Calculated properties

Task: estimate the rev-vdW-DF2 result for atomic H adsorbed on Ir(111) precovered with 2.5 Me-amd per nm² (1.61 nm² cell, Me-amd: N,N'-dimethylacetamidinate) (remark: this method missed its lab check on clean surfaces).
Answer: formation energy E_f with respect to gaseous H₂ -0.49 eV

Q: What does r2SCAN on HSE06 geometries give for Zn on Al's site next to a vacancy of O in α-Al2O3 [R-3c] (charge 0, spin 1/2, about C1 symmetry, nucleus: O with 4 Al at 1.85 to 2.01 Å, 4.01 Å from the atom with the most spin) (remark: in a test radical the isotropic part was over 25% off the all-electron value)?
A: The ¹⁷O isotropic hyperfine coupling constant is -28.6 MHz and the uniaxial hyperfine constant b of the oxygen-17 nucleus (A∥ = a + 2b) is -4.88 MHz.

Task: estimate the r2SCAN+rVV10 with HSE06 band edges result for C on Bi's site in BiSbTe3 [P2/m] (an ordered alloy) (remark: an unsure finite-size correction; a charge may not be stable; this method missed its lab check on levels).
Answer: zero-phonon line energy E_ZPL for capture of a hole by the defect with charge -1 0.43 eV

Task: estimate the PBEsol (partly with r2SCAN force constants) + T-matrix and Boltzmann transport result for interstitial W in cubic BAs [F-43m] (neutral, 1e20 defects/cm³) (remark: the same calculation in r2SCAN missed its lab check; from a small supercell, whose images affect the defect strongly; the force constants are rough).
Answer: phonon heat conductivity at a temperature of 200 K 98.7 W/(m K), phonon heat conductivity at a temperature of 400 K 62.9 W/(m K) and phonon heat conductivity at a temperature of 600 K 50.4 W/(m K)

Q: What does DFT (r2SCAN) give for an O atom (bonded to 4 In; 3.25 Å from the defect) at an O vacancy (charge 0; the missing O was bonded to 3 In; nearest metals In at 1.7 Å, In at 2.0 Å, In at 2.2 Å, In at 3.2 Å and In at 3.3 Å) in non-crystalline In-Ga oxide of metal composition In:Ga = 2:1 (remark: such values missed their lab check; a learned potential made the glass)?
A: The nuclear quadrupole coupling constant C_Q of ¹⁷O is -2.23 MHz and the η (EFG) is 0.82.

Task: estimate the DD-PBE0 on HSE06 geometries result for the Ta-Ca pair (Ta_Hf–Ca_Hf) in monoclinic HfO₂ (charge 0, spin 1/2, about C1 symmetry, nucleus: O with 1 O at 2.12 Å and 4 Hf at 2.21 to 2.36 Å, 2.12 Å from the atom with the most spin) (remark: this charge is never the stable one).
Answer: ¹⁷O isotropic hyperfine coupling constant -68.3 MHz, uniaxial hyperfine constant b of the oxygen-17 nucleus (A∥ = a + 2b) -60.3 MHz, quadrupolar coupling constant χ of oxygen-17 -5.77 MHz and atomic spin population (Voronoi partitioning) 0.368 electrons

Task: estimate the DFT (r2SCAN) result for an O atom (neighbours Zn at 1.94 Å (which has 4 O), Zn at 2.05 Å (4 O), In at 2.07 Å (5 O), Zn at 2.13 Å (4 O); 1.94 Å from the defect) at an O vacancy (charge +2; the missing O was bonded to 1 In, 1 Ga and 1 Zn; nearest metals Zn at 1.9 Å, In at 2.2 Å, Zn at 2.5 Å, Ga at 3.1 Å and Zn at 3.4 Å) in amorphous InGaZnO₄ quenched at 270 K/ps (remark: not checked against measurements; a learned potential made the glass; includes a lasting rearrangement of the glass; without the cell's charged background, about 0.2 eV higher per unit of positive charge; with the core hole its sign may differ).
Answer: initial-state chemical shift of the O 1s binding energy from its mean in the defect-free film 0.35 eV and initial-state O 1s core-level binding energy shift relative to the same atom in the defect-free structure 0.95 eV

Task: estimate the harmonic transition-state theory on RPBE//rev-vdW-DF2 result for the reaction HCOOH* → HCOO* + H* on Mo(321) precovered with 2.4 (Cp) per nm² (1.67 nm² cell) (remark: the layer has a lower arrangement that the search missed).
Answer: lg(k_fwd/s⁻¹) at 200 °C 10.5, lg(k_fwd/s⁻¹) at 300 °C 11.0, lg(k_fwd/s⁻¹) at 400 °C 11.3 and log10 of the backward rate constant in site⁻¹ s⁻¹ at 300 °C and unit coverages -1.6

Task: estimate the HSE06 on r2SCAN+rVV10 geometries result for AlGaSe₂Te in a single α-In₂Se₃-type layer with bottom-up stacking Se, Al, Te, Ga, Se (the polar form is the one with its fourfold metal below, in the reversed form with its fourfold metal above, on the polar form's lattice) (remark: not checked against measurements; the polar form is unstable).
Answer: energy measured from that of the polar configuration -397.00 meV per 5-atom cell and electric potential of the vacuum above relative to the vacuum below 1.466 V

Q: What does B2GP-PLYP-D3(BJ)//ωB97X-D3(BJ) give for the gas-phase dissociative ionization e⁻ + CoEt(CO)4 → Co(CO)4 + C2H5⁺ + 2 e⁻ (remark: not checked against measurements; the double hybrid and the other functionals disagree; spin-contaminated)?
A: The thermochemical threshold at 0 K is 10.97 eV.

Q: What does r2SCAN+rVV10 with HSE06 band edges give for a P-for-Al substitution (P_Al) in ordered AlSb₀.₅As₀.₅ [P-4m2] (an ordered alloy)?
A: The maximum stable charge state is 2 e and the lowest stable charge state q is 0.00 e.

Q: What does transition-state theory with Eckart tunneling on PW6B95-D3(BJ)//ωB97X-D3(BJ) give for the gas-phase protolysis SiH(CH3)3 + CH3C(O)OH → Si(CH3)3(OC(CH3)(O)) + H2 (remark: the same calculation in ωB97M-V missed its lab check on rates)?
A: The log₁₀[k∞(100 °C)/(cm³ molec⁻¹ s⁻¹)] is -29.9, the log₁₀[k∞(200 °C)/(cm³ molec⁻¹ s⁻¹)] is -26.7, the log₁₀[k∞(300 °C)/(cm³ molec⁻¹ s⁻¹)] is -24.6 and the log₁₀[k∞(400 °C)/(cm³ molec⁻¹ s⁻¹)] is -23.1.